{"formula": "dried amorphous SiO2, with strained, exposed Si and 1.4 free OH per nm²", "case": "O atom (in C7H5CoO2; bonded to C; accepting an H bond from O) of reacted CoCp(CO)2 (inserted into a surface Si-O bond), coverage 0.69 per nm²", "xc": "HSE06 ΔSCF on r²SCAN+rVV10 geometries", "remark": "not checked against measurements; one small patch, and a learned potential made the glass; the surface is metastable, as it has a lower form; other products may be lower", "core-level O 1s binding-energy shift (relative to O bonded to C in gaseous CoCp(CO)2) [eV]": 0.65}
{"formula": "an O vacancy holding one H in amorphous In-Ga-Zn oxide (In:Ga:Zn = 1:1:4)", "case": "charge +1, with H bonded to Ga at 1.61 Å, Ga at 1.89 Å, and 2.35 Å from the nearest O", "xc": "DFT-r2SCAN", "remark": "a learned potential made the glass; this method's wavenumbers just missed their lab check", "highest harmonic wavenumber of H [cm-1]": 1719, "Bader charge of H [e]": -0.45}
{"formula": "the reaction HCOO* → HCO* + O* on Mo(111)", "xc": "optB88-vdW//rev-vdW-DF2", "remark": "the same calculation in rev-vdW-DF2 missed its lab check", "activation barrier from the adsorbed reactant [eV]": 0.74}
{"formula": "amorphous In-Ga-Zn oxide (In:Ga:Zn = 10:1:1)", "case": "Ga atom (bonded to 5 O; 3.67 Å from the defect) at interstitial H (charge -1; as H on metal; nearest metals Zn at 1.8 Å, In at 2.0 Å, In at 2.1 Å, Zn at 3.2 Å and In at 3.3 Å)", "xc": "DFT-r2SCAN", "remark": "not checked against measurements; a learned potential made the glass; usually not the lowest form at this charge; without the cell's charged background, about 0.2 eV higher per unit of positive charge; with the core hole its sign may differ", "initial-state Ga 1s binding-energy shift (relative to its element's mean in the defect-free film) [eV]": -0.01, "initial-state Ga 1s binding-energy shift (relative to the same atom without the defect) [eV]": -0.03}
{"formula": "baddeleyite (ZrO2)", "case": "F_i–H_i center, charge +1, spin 1/2, about C1 symmetry, nucleus: O with 3 Zr at 2.07 to 2.18 Å and 1 O at 2.25 Å, 2.25 Å from the atom with the most spin", "xc": "DD-PBE0 on HSE06 geometries", "isotropic ¹⁷O hyperfine coupling a [MHz]": -48.3, "axial ¹⁷O hyperfine coupling b (A∥ = a + 2b) [MHz]": -34.1, "quadrupole coupling eQVzz/h of ¹⁷O [MHz]": -3.02, "net spin on the atom (in its Voronoi cell) [electrons]": 0.203}
{"formula": "zinc-blende SiGe", "case": "V_Si–H_i center, an ordered alloy, charge -3, atom: Ge with 1 H at 1.54 Å and 3 Si at 2.38 to 2.39 Å, 1.5 Å from the defect", "xc": "r²SCAN ΔSCF", "remark": "such values missed their lab check; one k-point can split like atoms by about 0.3 eV", "core-level Ge 2p binding-energy shift (relative to the perfect crystal) [eV]": -0.80, "initial-state part of the Ge 2p shift (relative to the perfect crystal) [eV]": -0.86, "final-state (screening) part of the Ge 2p shift (relative to the perfect crystal) [eV]": 0.06}
{"formula": "monoclinic HfO2", "sg": "#14", "case": "point defect P_Hf, net spin 1 μB at charge 0 and 0 μB at charge -1", "xc": "DD-r²SCAN", "remark": "one charge is never the lowest (negative U); such values missed their lab check", "relaxation energy (charge 0, from the geometry of charge -1) [eV]": 1.33, "Huang Rhys factor (charge 0, from the geometry of charge -1)": 27, "effective phonon energy (charge 0, along the 0/-1 configuration coordinate) [meV]": 44, "relaxation energy (charge -1, from the geometry of charge 0) [eV]": 1.47, "Huang Rhys factor (charge -1, from the geometry of charge 0)": 30, "effective phonon energy (charge -1, along the 0/-1 configuration coordinate) [meV]": 45}
{"formula": "rutile-type TiO2 with 2 substitutional Y on the Ti sublattice and 1 vacancy on the O sublattice per 8-formula-unit cell", "case": "lowest arrangement found, (110) film at +2% biaxial strain, space group Imm2, the ideal rutile cell's axes a ≤ b", "xc": "DFT (LDA)", "remark": "the same calculation in PBEsol on the r2SCAN+rVV10 structure missed its lab check; for one orientation of the dopants", "optical permittivity along a": 5.56, "optical permittivity along b": 5.56, "optical permittivity along c": 6.13}
{"formula": "AgBi6S9", "sg": "#12", "case": "r2SCAN structure, axes b < a < c", "xc": "HSE06 + Boltzmann transport with a constant mean free path", "remark": "the same calculation in r2SCAN missed its lab check; without dispersion, so weakly bound layers or chains may lie too far apart; so anisotropic that a polycrystal's value can lie far from the mean; numerically unsure, as it hardly conducts in one direction", "apparent carrier density from the size of the mean Hall coefficient at 295 K [×10²² cm⁻³]": 0.0891}
{"formula": "the gas-phase reaction PtI4 → PtI3 + I", "xc": "a collision-limit estimate on r²SCAN-D4//PBE0-D3(BJ)", "remark": "not checked against measurements; the program warned about an electronic state; a species has a lower, rearranged form", "log10 of an upper bound on the high-pressure rate constant in s⁻¹ (200 °C)": 0.8, "log10 of an upper bound on the high-pressure rate constant in s⁻¹ (300 °C)": 3.6, "log10 of an upper bound on the high-pressure rate constant in s⁻¹ (400 °C)": 5.6}
{"formula": "bare Cu(111) slab", "case": "reaction RuO4 → RuO4* (between the inhibitors) at a full inhibitor layer of butanoic acid (bound by nPrCOOH → C4H7O2* + ½ H2; 6.1 per nm²), 1.48 nm² cell", "xc": "r²SCAN+rVV10", "remark": "not checked against measurements; the adsorbed precursor is ionized, so this holds only at about one per cell; the inhibitors move aside, over an unknown barrier; the top may be a constrained point on the way into the layer", "activation barrier (from the adsorbed state) [eV]": 1.57}
{"formula": "Ti(NMe2)4 adsorbed on Si(100)-(2×1), with one OH and one H on each dimer, and every OH on the same side of the row", "case": "coverage 0.85 per nm², intact", "xc": "RPBE-D3//r²SCAN+rVV10", "remark": "not checked against measurements", "adsorption energy (negative if bound) [eV]": -0.85}
{"formula": "C11b MoSi2(110) / 4 atomic planes of bcc Mo(110) / C11b MoSi2(110) junction", "case": "listed from the bottom up, matched at 4:10:4 surface cells, strained by up to 0.9%, each crystal's close-packed rows turned from the last one's by 4° then 4°", "xc": "DFT-r2SCAN", "remark": "an idealized interface", "interlayer spacing (between the lower MoSi2 and the Mo) [Å]": 2.31, "shortest Si-Mo distance (between the lower MoSi2 and the Mo) [Å]": 2.59, "shortest Mo-Mo distance (between the lower MoSi2 and the Mo) [Å]": 2.73}
{"formula": "gaseous Ge(OMe)2", "case": "name: dimethoxogermanium", "xc": "ωB97M-V without VV10//ωB97X-D3(BJ)", "remark": "not checked against measurements", "mean static electronic polarizability [Å³]": 9.82}
{"formula": "reaction 5 Al(C2H5)3(g) + TaCl5(g) → Ta(s) + 5 Al(C2H5)2Cl(g) + 5/2 C2H4(g) + 5/2 C2H6(g)", "xc": "rev-vdW-DF2", "remark": "this method missed its lab check, putting depositions too far uphill", "electronic reaction energy [eV]": -1.75, "reaction free energy with each gas at 1 bar (200 °C) [eV]": -4.50, "reaction free energy with each gas at 1 bar (300 °C) [eV]": -5.05, "reaction free energy with each gas at 1 bar (400 °C) [eV]": -5.59}
{"formula": "am-InGaZnO4 with a surface OH concentration of 6.9 per nm²", "case": "F atom (bonded to B; one of 2 alike) of intact adsorbed BF3, coverage 0.86 per nm²", "xc": "r²SCAN+rVV10", "remark": "one small patch, and a learned potential made the glass; the surface is metastable, as it has a lower form; partly dissociated, with a bond stretched by over 18%; a bond of the surface opens", "bond length F-B [Å]": 1.37, "height above the adsorbate-free surface's top heavy atom [Å]": 1.5}
{"formula": "BaTiO3 with the perovskite structure", "case": "(111) film at +2% biaxial strain, space group Cm, pseudocubic axes a ≤ b ≤ c, single domain at 0 K and fixed strain", "xc": "DFT (LDA)", "remark": "the same calculation in r2SCAN+rVV10 missed its lab check; the cell is polar, so this may be a frozen ferroelectric's response", "mean static permittivity": 48.2, "static permittivity normal to the film": 47.6, "static permittivity along a": 44.8, "static permittivity along b": 49.7, "static permittivity along c": 50.2}
{"formula": "the reaction Ni(tmeda)Cl2* + SiH3* → Ni(tmeda)Cl* + SiH3Cl* on Si-terminated NiSi2(111)", "case": "tmeda: tetramethylethylenediamine", "xc": "RPBE//rev-vdW-DF2", "remark": "the path may rise further; only an estimate, as no saddle converged; further bonds break past the saddle", "activation barrier from the separately adsorbed reactants [eV]": 0.87}
{"formula": "a-Ta2O5", "case": "reaction Ta-O + H2 → Ta-H + H-O of one molecule with one Ta-O bond, at one 2.05 Å bond picked as typical, with the attacked Ta bonded to 6 O, and the leaving O to 3 Ta at angles of 108° and 124° to the bond", "xc": "PBE0-D3(BJ) on r²SCAN+rVV10 geometries", "remark": "a learned potential made the glass; reducing the cations instead may be far more favourable; the attacked bond doesn't fully break; a higher saddle may lie on the way", "calculated gap of the cell at Γ (at the transition state) [eV]": 5.08}
{"formula": "ε-TiH2", "sg": "#139", "case": "r2SCAN structure", "xc": "HSE06 + Boltzmann transport with a constant mean free path", "remark": "not checked against measurements", "transverse orbital magnetoresistance Δρ/ρ (averaged over three axes, with field times mean free path at 100 T nm) [%]": 1.3, "transverse orbital magnetoresistance Δρ/ρ (averaged over three axes, with field times mean free path at 1000 T nm) [%]": 65, "longitudinal orbital magnetoresistance Δρ/ρ (averaged over three axes, with field times mean free path at 100 T nm) [%]": 0.69, "longitudinal orbital magnetoresistance Δρ/ρ (averaged over three axes, with field times mean free path at 1000 T nm) [%]": 22}
{"formula": "NaTl-type LiZn", "sg": "#227", "xc": "RPBE", "remark": "not checked against measurements", "electron-phonon coupling constant λ": 0.469, "transport electron-phonon coupling constant λ_tr": 0.454, "logarithmic average phonon energy ω_log [meV]": 14.7}
{"formula": "the reaction CF2C(O)O* → CFC(O)O* + F* on Ru(0001)", "xc": "RPBE//rev-vdW-DF2", "activation barrier from the adsorbed reactant [eV]": 0.53}
{"formula": "aqueous reaction H10N6Si4 (SMILES N1[SiH]2N[SiH]3N[SiH]1N[SiH](N2)N3) + H2O → H12N6OSi4 (SMILES N[SiH]1N[SiH]2N[SiH](O)N[SiH](N1)N2)", "case": "undissociated molecules at 1 mol/L in pure water, no explicit solvent", "xc": "r²SCAN-D4/SMD//B3LYP-D4", "remark": "checked against only a few measurements", "Gibbs energy of reaction at 25 °C [kJ/mol]": -96.9}
{"formula": "ScAl7N8", "sg": "Cm", "case": "interstitial Ti, an ordered alloy", "xc": "G₀W₀@r²SCAN + r²SCAN relaxation energies", "remark": "a lower state may be missing; less sure for a partly filled d or f shell; an unsure finite-size correction; the host's gap may be too narrow; not converged with the cell's size; not checked against measurements", "transition level above valence band (+4/+3) [eV]": 1.56}
{"formula": "SrTiO3 in the perovskite structure with 1 Ga and 1 F substituting for Ti and O, respectively, per 8 f.u.", "case": "lowest arrangement found, stress-free, space group Pm, pseudocubic axes a ≤ b ≤ c", "xc": "PBEsol on r²SCAN+rVV10 geometries", "remark": "this method missed its lab check; its symmetry isn't settled", "optical permittivity along a": 5.85, "optical permittivity along b": 5.87, "optical permittivity along c": 5.58}
{"formula": "amorphous Mo5Si3", "case": "melt-quenched", "xc": "LDA on PBEsol geometries", "remark": "a learned potential made the glass", "density of states at the Fermi level [states/(eV atom)]": 0.65, "energy above the I4/mcm crystal [eV/atom]": 0.319}
{"formula": "one additional O atom incorporated in an amorphous W36Si14N50 matrix", "case": "in one cell, at the highest saddle of the easiest endless path, with nearby atoms Si 1.64, Si 1.66, N 2.16 Å away", "xc": "DFT-r2SCAN", "remark": "a learned potential made the glass", "Bader charge of O [e]": -1.63, "rough partial volume of O [Å³]": 7.8, "largest displacement of a host atom (one of N) [Å]": 0.45}
{"formula": "clean As-terminated Si(001)-(2×1)", "case": "reaction Sb (adatom) + As (top layer) → Sb (top layer) + As (adatom) (an adatom's exchange into the top layer), 2.36 nm² cell", "xc": "RPBE//r²SCAN+rVV10", "remark": "not checked against measurements", "reaction energy [eV]": 1.14, "reaction energy (to the product, at the best site found) [eV]": 0.35}
{"formula": "alpha-Al2O3", "sg": "R-3c", "case": "Ga on Al's site, charge +1, spin 1/2, about C1 symmetry, nucleus: Ga with 5 O at 1.83 to 2.04 Å, part of the defect, 2.4 Å from the atom with the most spin", "xc": "r²SCAN on HSE06 geometries", "quadrupole coupling eQVzz/h of ⁶⁹Ga [MHz]": 23.0, "net spin on the atom (in its Voronoi cell) [electrons]": 0.000}
{"formula": "isolated neutral Be–Sc atom pair", "case": "lowest electronic state found, relative to the separate atoms", "xc": "scalar-relativistic LDA", "remark": "not checked against measurements", "interaction energy (0.7 Å apart) [eV]": 92.93, "interaction energy (0.8 Å apart) [eV]": 57.47, "interaction energy (0.9 Å apart) [eV]": 35.10, "interaction energy (1 Å apart) [eV]": 21.50, "interaction energy (1.1 Å apart) [eV]": 13.41, "interaction energy (1.2 Å apart) [eV]": 8.664}
{"formula": "cyclo[CH(Si)CHCHCHCH] adsorbed on Si-terminated IrSi(011) (axes b < a < c)", "xc": "rev-vdW-DF2", "remark": "this method missed its lab check", "formation energy (against SiH4(g), CH4(g) and H2(g)) [eV]": 4.09}
{"formula": "Hf2Si", "sg": "#140", "case": "r2SCAN structure", "xc": "PBEsol + Boltzmann transport with a constant relaxation time", "remark": "the same calculation in r2SCAN missed its lab check on Hall coefficients for a constant mean free path; a component's sign depends on the scattering that is assumed; so anisotropic that a polycrystal's value can lie far from the mean", "ordinary weak-field Hall coefficient at 295 K (negative if electron-like) (field along a) [×10⁻¹⁰ m³/C]": 1.31, "ordinary weak-field Hall coefficient at 295 K (negative if electron-like) (field along c) [×10⁻¹⁰ m³/C]": 20.9, "ordinary weak-field Hall coefficient at 295 K (negative if electron-like) (averaged over directions) [×10⁻¹⁰ m³/C]": 7.85}